Simulation summary

- bare (0001) face of ruthenium, (1,3-cyclohexadiene)(p-cymene)ruthenium adsorbed on a full inhibitor layer of bis(dimethylamino)dimethylsilane (bound by SiMe2(NMe2)2 → SiC6H17N2* + ½ H2; 1.9 per nm²), less one molecule per cell,, 1.57 nm² surface unit cell: transition-state theory on optB88-vdW//r²SCAN+rVV10 (remark: not checked against measurements; it binds more strongly between the inhibitors; rates may be too high at low temperature; with estimated vibrations) activation energy for molecular desorption from the Arrhenius equation at 250 °C 1.48 eV, log10 of the molecular desorption rate constant in s⁻¹ at 150 °C 1.3, log10 of the molecular desorption rate constant in s⁻¹ at 250 °C 4.7, log10 of the molecular desorption rate constant in s⁻¹ at 350 °C 7.0
- 4H-silicon carbide, H interstitial paired with a H interstitial (H_i–H_i), overall spin moment 1 μB when the defect charge is -1, 0 μB when it is -2: DD-r²SCAN (remark: one charge is never the lowest (negative U); the pair isn't bound at some charges; such values missed their lab check) luminescence band width at 0 K for capture of an electron by the defect with charge -1 0.57 eV
- clean Si0.75Ge0.25(001)-2×1, reaction SiH3CH3(g) → SiH2CH3* + H* (dissociative adsorption) at the two atoms of one dimer (bare Si and bare Si), 2.41 nm² cell: rev-vdW-DF2//r²SCAN+rVV10 (remark: r2SCAN+rVV10 missed its lab check on barriers; one random arrangement of the alloy) E_a (relative to the adsorbed state) 0.47 eV, TS energy vs. separated reactants -0.14 eV, reverse barrier 1.92 eV, ΔE‡_overall, largest rise from any state to a subsequent one 0.47 eV
- monoclinic zirconia (P2_1/c, monoclinic), Pd at the Zr position (PdZr), atoms exchanged with reservoirs of the pure elements: HSE06 (remark: a hybrid suits this metal reservoir poorly; not checked against measurements) energy of defect formation with the Fermi level at the gap centre 10.50 eV, most stable charge state with the Fermi level at midgap -2 e, formation energy E_f of the defect with charge 0 for a Fermi level at the top of the valence band 11.14 eV, formation energy E_f of the defect with charge -1 for a Fermi level at the top of the valence band 13.41 eV, formation energy E_f of the defect with charge -2 for a Fermi level at the top of the valence band 15.77 eV, formation energy E_f of the defect with charge -3 for a Fermi level at the top of the valence band 19.95 eV
- polar o-Hf0.5Zr0.5O2 with 6.25% of the cations replaced by Ge, film orientation (001), biaxial strain +2%, one Hf15Zr15Ge2O64 SQS, switching path: uniform, via tetragonal: r²SCAN+rVV10 (remark: not checked against measurements; the tetragonal structure is distorted) end-point energy difference of the switching path (final minus initial) at fixed dopant arrangement 7.3 meV per formula unit, spontaneous polarization P_s (half the switched charge along c) 36.0 μC/cm2
- clean C54-TiSi2(001) surface, reaction HfCl4 → HfCl3* + Cl* at a full inhibitor layer of pyridine (bound by pyridine → C5H4N* + H*; 3.8 per nm²), less one molecule per cell,, 1.57 nm² surface unit cell: optB88-vdW//r²SCAN+rVV10 (remark: not checked against measurements; the slab has a lower form) reaction energy to the adsorbed products, relative to the separated reactants -0.46 eV
- cubic iridium (Fm-3m, cubic), off-center substitutional B at the Ir site: LAK + defect scattering theory residual resistivity per atomic percent in the dilute limit 4.71 μΩ cm per at.%
- gaseous InH(NH2), name: amidohydridoindium: r²SCAN-D4//ωB97X-D3(BJ) (remark: not checked against measurements) ionisation energy (vertical) 7.84 eV, vertical electron affinity 0.97 eV
- gas-phase reaction [InH2F]2 → 2 InH2F: a collision-limit estimate on CCSD(T)//PBE0-D3(BJ) (remark: not checked against measurements) common logarithm of an upper bound on the high-pressure-limit rate constant in s⁻¹ at 200 °C -3.3, common logarithm of an upper bound on the high-pressure-limit rate constant in s⁻¹ at 300 °C 0.4, common logarithm of an upper bound on the high-pressure-limit rate constant in s⁻¹ at 400 °C 3.0
- amorphous indium gallium zinc oxide with an atomic ratio of In:Ga:Zn = 2:1:2, Zn atom (with a share of the trapped electrons; neighbours O at 2.02, 2.07 and 2.08 Å; nearest metal Zn at 2.51 Å; 1.6 Å from the defect) at an O vacancy (charge 0; the missing O was bonded to 2 In and 2 Zn; nearest metals Zn at 1.6 Å, Zn at 1.7 Å, In at 1.9 Å, In at 2.6 Å and Ga at 3.4 Å): r2SCAN (remark: such values missed their lab check; a learned potential made the glass) C_Q(⁶⁷Zn) 18.7 MHz, EFG tensor asymmetry 0.23
- reaction Ti(N(CH3)2)2(NH2)Cl* → Ti(N(CH3)2)2(NH2)* + Cl* on N/Ti-terminated TiN(100): harmonic transition-state theory on r²SCAN+rVV10//rev-vdW-DF2 (remark: the same calculation in rev-vdW-DF2 missed its lab check on barriers; a lower minimum than the products' lies just after the saddle) log10 of the reverse reaction rate per site in s⁻¹ at unit coverages and 300 °C 12.3
- gas-phase reaction [AgH]2 → 2 AgH: ωB97M(2)//PBE0-D3(BJ) (remark: not checked against measurements) Δ_dissH(298 K) 115.6 kJ/mol
- clean AlN(10-10) slab, surface Al atom (bonded to 3 N, and to Cl of the adsorbate; level with the adsorbate-free surface's top heavy atom; Al-N 1.78 to 1.90 Å, Al-adsorbate Cl 2.35 Å; one of 2 alike) beside intact adsorbed ZrCl4, at a coverage of 1.08/nm²: r²SCAN on r²SCAN+rVV10 geometries net Bader charge of the aluminum atom in the ground state 2.39 e, QTAIM charge of Al in the presence of the core hole, including the hole's charge 2.61 e
- gaseous Hf(OMe)4(PH3)⁻, doublet, anion of: tetramethoxo(phosphine)hafnium: ωB97X-D3(BJ) (remark: the ion is at best metastable) shortest center-to-ligand Hf-O distance 2.010 Å, max. central atom-ligand distance d(Hf-O) 2.026 Å, internuclear separation R(Hf–P) 2.687 Å, smallest O–Hf–O bond angle 92 degrees, widest angle at hafnium between two Hf–O bonds 165 degrees, smallest angle between Hf–O and Hf–P bonds at the same Hf atom 82 degrees
- C (Fd-3m), F on C's site, charge 0, spin 3/2, about C3v symmetry, nucleus: C with 4 C at 1.53 to 1.55 Å, 2.31 Å from the atom with the most spin, mean of 3 alike: HSE06 (remark: a state with opposed spins is lower; not HSE06's ground state) isotropic HFCC for ¹³C 17.1 MHz, anisotropic ¹³C HFC A_aniso (A∥ = A_iso + 2A_aniso) 1.87 MHz, spin density integrated over the atom's Voronoi cell 0.046 electrons, local s-channel spin population (PAW-sphere projection) 0.007 electrons, p contribution to the site's PAW-sphere spin magnetisation 0.025 electrons
- tetragonal Ta5As4 (I4/m, tetragonal), r2SCAN lattice parameters and atomic positions: PBEsol + Boltzmann transport with a constant relaxation time (remark: the same calculation in r2SCAN missed its lab check on Hall coefficients for a constant mean free path; so anisotropic that a polycrystal's value can lie far from the mean) ordinary Hall coefficient R_0 at 295 K in a weak field parallel to a (negative for electron-like carriers) 3.12 ×10⁻¹⁰ m³/C, R_H (ordinary, B → 0, B ∥ c, T = 295 K, negative if electron-like) -32.5 ×10⁻¹⁰ m³/C, direction-averaged ordinary low-field Hall coefficient R_H at 295 K (negative for electrons) -8.77 ×10⁻¹⁰ m³/C
- OH-terminated α-Al2O3(0001) with a bridging OH density of 15.3 nm⁻², ordered monolayer of the aminosilane C22H49NSi (O-H* + R-SiMe2(NMe2) → O-SiMe2R* + HNMe2, R = octadecyl), Γ = 2.04 molecules nm⁻², 2/cell: rev-vdW-DF2 (remark: this kind of calculation missed its lab check; such changes were mostly too negative) work function shift ΔΦ on coating (vacuum-level step, excluding band bending) 0.34 eV
- amorphous indium gallium zinc oxide with an atomic ratio of In:Ga:Zn = 2:2:1, O atom (bonded to 1 In, 2 Ga and 1 Zn; 2.87 Å from the defect) at interstitial H (charge +1; as a hydroxyl; nearest metals In at 2.3 Å, In at 2.6 Å, In at 2.7 Å, In at 2.7 Å and Ga at 3.0 Å): LAK on r²SCAN geometries (remark: such values missed their lab check; a learned potential made the glass; includes a lasting rearrangement of the glass) ¹⁷O quadrupole coupling constant (C_Q) 2.22 MHz
- wurtzite GaN with Ti on 18.8% of the cation sites and compensating vacancies on 6.25% of the cation sites, stress-free, one quasi-random Ga36Ti9N48 cell, uniform polarization reversal through the layered hexagonal structure: PBEsol (remark: not checked against measurements) polarization switching barrier 258.7 meV per formula unit, end-point energy difference of the switching path (final minus initial) at fixed dopant arrangement 25.6 meV per formula unit, spontaneous polarization P_s (half the switched charge along c) 130.3 μC/cm2
- lone Cs atom on a substrate-free pristine 1T-HfSe2 single layer: RPBE on r²SCAN+rVV10 geometries (remark: not checked against measurements; may not be converged) cross-layer diffusion barrier starting at the landing site 7.08 eV
- diamond cubic silicon (Fd-3m, cubic), C at a substitutional site paired with a H interstitial (C_Si–H_i), charge 0, C3v symmetry, local vibrational mode: the 3rd highest of 4, 2-fold degenerate: r2SCAN harmonic frequency shift on replacing the defect's hydrogen with deuterium -38.7 cm^-1, ratio of harmonic wavenumbers before and after replacing the H atom in the defect with deuterium 1.065, ¹²C→¹³C isotope shift of the harmonic frequency for the defect's C atom -17.1 cm^-1
- alpha-quartz SiO2 (P3221), B on Si's site next to N on O's site, charge +1, spin 1/2, about C1 symmetry, nucleus: B with 2 O at 1.32 to 1.33 Å and 1 N at 1.54 Å, part of the defect, 1.54 Å from the atom with the most spin: HSE06 ¹¹B quadrupolar coupling constant C_Q 3.50 MHz, asymmetry parameter of the electric-field-gradient (EFG) tensor 0.44, spin density integrated over the atom's Voronoi cell -0.005 electrons, local s-channel spin population (PAW-sphere projection) -0.004 electrons, p contribution to the site's PAW-sphere spin magnetisation -0.010 electrons
- amorphous In-Ga-Zn oxide (In:Ga:Zn = 10:1:1), O atom (bonded to 4 In; 2.77 Å from the defect) at interstitial H (charge -1; as H on metal; nearest metals In at 1.8 Å, In at 2.1 Å, In at 2.8 Å, In at 2.8 Å and In at 2.8 Å): r2SCAN (remark: such values missed their lab check; a learned potential made the glass; usually not the lowest form at this charge) ¹⁷O quadrupole coupling constant (C_Q) -1.53 MHz, EFG tensor asymmetry 0.58
- Cu(111) (clean surface), ordered monolayer of the phosphonic acid C10H6F17O3P (R-PO(OH)2 → RPO3H* + ½ H2, R = 1H,1H,2H,2H-perfluorodecyl), Γ = 3.64 molecules nm⁻², 2/cell: rev-vdW-DF2 (remark: this kind of calculation missed its lab check) coating thickness t (highest atom of the surface before coating to highest atom of the monolayer, H ignored) 15.6 Å
- Re on Mo's site in free-standing monolayer 2H-MoS2: r²SCAN+rVV10 (remark: the carrier is lower when delocalised; such values missed their lab check) (0/-1) CTL above the VBM 2.11 eV, (0/-1) CTL below the CBM -0.34 eV, ε(0/-1) vs. vacuum -4.05 eV
- near-interfacial V_O in an amorphous Al2O3/SiO2 bilayer, both layers amorphous, interface 2, depth 5.9 Å into a-SiO2, 2 silicon neighbors: HSE06 (remark: one site in one model; not converged with the cell's size; this method missed its lab check; includes rebonding) mass-weighted distortion ΔQ (+2/0) 17.0 amu^½ Å
- amorphous InGaZn4O7 with an amorphous Al2O3 overlayer, O atom (bonded to 3 Al at 1.82 to 1.96 Å; 4.5 Å from the defect's centre; 5.3 Å into the amorphous Al2O3 from the interface) at an O vacancy (charge 0; 5.1 Å into the amorphous Al2O3 from the interface) in a stack: r²SCAN ΔSCF on HSE06 geometries (remark: atoms' shifts narrowly missed their lab check; one small model of the interface; includes this model's interface dipole) O 1s binding energy shift relative to the average inside the defect-free amorphous InGaZn4O7 0.52 eV
- adsorbate-free Al (111) facet, P atom (bonded to 3 H, and to Al of the surface) of intact adsorbed PH3, at a coverage of 0.91/nm²: r²SCAN on r²SCAN+rVV10 geometries net Bader charge of the phosphorus atom in the ground state 1.26 e, QTAIM charge of P in the presence of the core hole, including the hole's charge 0.06 e, Bader electrons gained by the adsorbate upon core-hole creation (overestimates the charge transfer) 0.66
- one Li atom on free-standing graphene with a four-atom vacancy (one C plus its three nearest neighbours removed) whose 6 rim atoms each carry one H, transition-state structure for through-plane migration across the sheet: r²SCAN+rVV10 energy required to deform the sheet 0.27 eV
- step in which surface-bound Al(N(CH3)2)2 and ScI3 react to leave Al(N(CH3)2)2I and ScI2 bound to the (111) face of Al3Sc terminated by aluminum and scandium: rev-vdW-DF2 (remark: this method missed its lab check) activation barrier from reactants adsorbed at infinite separation 0.92 eV
- orthorhombic LiIr3 (Imm2, orthorhombic), r2SCAN-relaxed structure, a < c < b: LAK + Boltzmann transport with a constant mean free path (remark: not checked against measurements) orbital MR (B ⊥ I, Bλ = 100 T nm, three-axis average) 0.78 %, orbital MR (B ⊥ I, Bλ = 1000 T nm, three-axis average) 26 %, longitudinal orbital MR (three-axis average, field × mean free path = 100 T nm) 0.22 %, longitudinal orbital MR (three-axis average, field × mean free path = 1000 T nm) 6.7 %
- aqueous conversion of [Cd(C4H4O6)(H2O)5] (capped trigonal prismatic, singlet, ligand bound by 1 alcohol OH and 1 carboxyl O, protonated at alcohol O and coordinated alcohol O) to [Cd(C4H4O6)(H2O)3] (octahedral, singlet, ligand bound by 1 alcohol OH and 2 carboxyl O, protonated at alcohol O and coordinated alcohol O), balanced by liquid water; ligand, in any protonation state: L-tartrate: r²SCAN-D4/SMD//B3LYP-D4 with no outer waters (remark: not checked against measurements) standard Gibbs energy change (ΔG°, 25 °C) -8.0 kJ/mol